{"compound": "low-density amorphous InGaZnO4 (4.75 g/cm³)", "system": "O atom (bonded to 2 In and 1 Zn; 2.94 Å from the defect) at an O vacancy holding two H (charge +2; as one H on metal and a hydroxyl; the missing O was bonded to 2 In, 1 Ga and 1 Zn; nearest metals Zn at 2.0 Å, Ga at 2.1 Å, In at 2.6 Å, In at 2.7 Å and Ga at 3.3 Å)", "method": "HSE06 on r²SCAN geometries", "remark": "such values missed their lab check; a learned potential made the glass", "quadrupole coupling C_Q of ¹⁷O [MHz]": 5.83}